First-principles data

Within r²SCAN+rVV10, CrNaGe2O6 (space group C2/c, No. 15) is found to have a computed min. direct gap of 2.68 eV.
zavaritskite (bismuth oxide fluoride) was studied in HSE06 hybrid DFT, where its computed min. direct gap equals 4.53 eV. Measurements on BiOF (P4/nmm) find a band gap of 3.6 eV (direct).
Gd2S3-type scandium(III) oxide (space group Pnma, No. 62) was studied in HSE06 hybrid DFT, where its computed min. direct gap equals 3.97 eV. When Sc2O3 (Ia-3) is measured, the band gap is 5.7 eV.
Within HSE06 hybrid DFT, HgLuKF6 (space group P-6, No. 174) is found to have a computed min. direct gap of 5.46 eV.
Within HSE06 hybrid DFT, zirconium(III) iodide (space group Pnnm, No. 58) is found to have a computed min. direct gap of 1.13 eV.
Within r²SCAN+rVV10, VTlCl2F (space group Cmcm, No. 63) is found to have a computed min. direct gap of 1.82 eV.
Within HSE06 hybrid DFT, AgTe2Br (space group C2, No. 5) is found to have a computed min. direct gap of 1.66 eV.
YBi2O4Cl (space group P4/mmm) was studied in r²SCANh, where its computed min. direct gap equals 2.84 eV, its ρ equals 7.58 g/cm^3 and its energy above the convex hull of competing phases equals -82 meV atom⁻¹.
PbFCl-type calcium chloride fluoride was studied in HSE06 hybrid DFT, where its computed min. direct gap equals 7.29 eV.
Within HSE06 hybrid DFT, Th2SeS3 (space group Pmc21) is found to have a computed min. direct gap of 1.35 eV.
Mn2Na3Sb3O12 (space group P1, No. 1) was studied in r²SCAN+U, where its computed min. direct gap equals 2.36 eV.
Within r2SCAN meta-GGA, NaTlS2 (space group P63/mmc) is found to have a computed min. direct gap of 1.14 eV.
Within HSE06 hybrid DFT, NbSm6Na9O16 (space group P2, No. 3) (remark: 4f levels left out) is found to have a computed min. direct gap of 4.63 eV.
Within r²SCANh, LuCd2TaO6 (space group R-3) is found to have a computed min. direct gap of 3.97 eV, a ρ of 8.78 g/cm^3 and an energy above the convex hull of competing phases of 32 meV atom⁻¹.
Within HSE06 hybrid DFT, WPbBa2O6 (space group C2/m, No. 12) is found to have a computed min. direct gap of 3.05 eV, a ρ of 7.86 g/cm^3 and an energy above the convex hull of competing phases of 67 meV atom⁻¹.
Ac2O2Se (space group P2_1/m, No. 11) was studied in DFT (PBE), where its computed min. direct gap equals 2.77 eV.
magnesium methanide (space group Fm-3m, No. 225) was studied in HSE06 hybrid DFT, where its computed min. direct gap equals 2.34 eV.
C3S2Cl4 (space group P-1, No. 2) was studied in r²SCAN+D4, where its computed min. direct gap equals 2.12 eV.
MnCaSi (space group P4/nmm, No. 129) was studied in HSE06 hybrid DFT, where its computed min. direct gap equals 0.44 eV.
CdPb2F6 (space group Immm, No. 71) was studied in HSE06 hybrid DFT, where its computed min. direct gap equals 5.48 eV, its ρ equals 7.36 g/cm^3 and its energy above the convex hull of competing phases equals 13 meV atom⁻¹.
TiCuY2O6 (space group P2_1/c, No. 14) was studied in r²SCAN+U, where its computed min. direct gap equals 1.03 eV.
Within HSE06 hybrid DFT, TiNa2O2S (space group C2/c, No. 15) is found to have a computed min. direct gap of 3.89 eV.
Within r²SCAN+U+rVV10, CrTlCl3 (space group Cc, No. 9) is found to have a computed min. direct gap of 0.86 eV.
Bi2SF4 (space group R-3m, No. 166) was studied in HSE06 hybrid DFT, where its computed min. direct gap equals 3.67 eV.